According to DFT-r2SCAN, an O atom (bonded to 1 Ga and 3 Zn; 3.51 Å from the defect) at an O vacancy (charge 0; the missing O was bonded to 2 In and 2 Zn; nearest metals In at 1.5 Å, Zn at 2.3 Å, In at 2.3 Å, Zn at 3.3 Å and Ga at 3.4 Å) in low-density amorphous InGaZnO4 (5.24 g/cm³) (remark: such values missed their lab check; a learned potential made the glass) has a quadrupole coupling C_Q of ¹⁷O of -3.26 MHz and a field-gradient asymmetry η of 0.08.
According to DFT-r2SCAN, interstitial B in the stack Mo(110)/amorphous SiO2/Mo(110), with 1.8 additional O/nm² (1.7 Å from the electrode's outer plane at interface 1, 8.9×10¹³ per cm²) (remark: one site in one model; includes a wider rearrangement of the stack; not checked against measurements) has a formation energy at the electrode's Fermi level (against α-rhombohedral B) of -0.53 eV.
According to r2SCAN-D4//ωB97X-D3(BJ), the gas-phase dissociative electron attachment e⁻ + VO(OMe)2 → VO(OMe) + OCH3⁻ (remark: not checked against measurements) has a thermochemical threshold energy at 0 K of 3.23 eV.
At the ωB97M-V/SMD//B3LYP-D4 with no outer waters level, [MoO2F(OH)3]3− in water (distorted octahedral, doublet) shows a HOMO energy of -6.391 eV, a LUMO energy (may be a diffuse state) of 1.084 eV, a continuum solvation energy of -1954.8 kJ/mol and a dipole moment (about the center of mass) of 4.40 D.
According to RPBE//r2SCAN+rVV10, the removal of one surface atom as NiI2(g) on initially bare NiSi(010), in the setting Pnma, whose b is the shortest axis, after adsorbing 3.5 I per nm² (1.13 nm² cell) (remark: not checked against measurements; a rebuilt layer, which a real surface needn't reach; an upper bound; the starting surface has a lower form) has a removal energy (at the easiest site found, with any ligands taken from the surface) of 3.48 eV.
At the PBE0-D3(BJ) level, the gas-phase reaction Ni(C5Me5)2 → Ni(C5Me5) + C5Me5 (remark: not checked against measurements; a ground state's spin is unsure) shows a bond dissociation enthalpy at 298 K of 352.0 kJ/mol and a reaction entropy at 298 K and 1 bar of 232 J/(mol K).
According to r2SCAN+rVV10//rev-vdW-DF2, RhH(PF3)4* → RhH(PF3)3* + PF3* on Al/Rh-terminated RhAl(110) (remark: this method puts whole depositions too far uphill) has a reaction energy (each species adsorbed separately) of -3.56 eV.
According to r2SCAN+rVV10, wurtzite Al0.75Sc0.25N alloyed with Zn and Hf at 2.08% and 2.08% of the cation sites, respectively (stress-free, one quasi-random Al34Sc12HfZnN48 cell) (remark: this method missed its lab check) has an electromechanical coupling kt² of 15.7 %.
At the HSE06 on r2SCAN geometries level, an In atom (bonded to 5 O at 2.08 to 2.28 Å) in amorphous oxide with a metal composition of In:Ga:Zn = 5:1:6 (defect-free, quenched sample 3) (remark: such values missed their lab check, which had only other elements; a learned potential made the glass) shows a quadrupole coupling C_Q of ¹¹⁵In of -286 MHz.
At the optB88-vdW//r2SCAN+rVV10 level, the reaction Ru(tmm)(CO)3 → Ru(tmm)(CO)2* + CO* (Ru(tmm)(CO)3 = tricarbonyl(trimethylenemethane)ruthenium) at a full inhibitor layer of ethanol (bound by EtOH → C2H5O* + ½ H2; 4.2 per nm²) on clean Pt(111) (1.67 nm² cell) (remark: not checked against measurements; the reference layer relaxed to a lower form) shows a reaction energy (from the separated reactants to the adsorbed products) of 0.21 eV.
At the dielectric-dependent r2SCAN hybrid on r2SCAN geometries level, aluminum replacing silicon at the Shockley partial of 90° character in Si in #227 (Burgers vector 1/6⟨112⟩, line along ⟨110⟩, glide plane (111), core structure: glide set, with the double-period reconstruction, one defect per 15.4 Å of line) (remark: the same calculation in r2SCAN missed its lab check) shows a binding energy to the dislocation (positive if they attract, charge -1) of 0.50 eV.
According to ωB97M-V//ωB97X-D3(BJ), the gas-phase dissociation NbF5(C2H4)⁺ (in loosely held pieces) → NbF4(C2H4)⁺ + F (remark: not checked against measurements; DFT may falsely share the charge between the ion's pieces) has a dissociation energy at 0 K of 2.76 eV.
At the DFT-PBEsol level, the antipolar Pbca phase of ZrO2 with 3.12% C substitution on the cation sublattice (stress-free, one quasi-random Zr31CO64 cell) (remark: not checked against measurements) shows an energy relative to the polar Pca21 phase of -7.8 meV per formula unit.
According to PBE0-D3(BJ)//ωB97X-D3(BJ), the gas-phase ion-pair formation e⁻ + Nb(NtBu)(OH)2 → Nb(NtBu)(OH)⁺ + OH⁻ + e⁻ (remark: not checked against measurements) has a thermochemical threshold energy at 0 K of 9.88 eV.
According to CCSD(T)//ωB97X-D3(BJ), the gas-phase dissociation SiF2(NHMe) → SiF2 + NHMe (remark: not checked against measurements) has a bond dissociation energy at 0 K of 2.27 eV.
According to DD-r2SCAN, Hg on Si's site in β-Si3N4 in P63/m (net spin 2 μB at charge 0 and 1 μB at charge -1) (remark: such barriers missed their lab check, and real ones can be far lower) has a Marcus capture barrier (hole capture at charge -1) of 0.19 eV.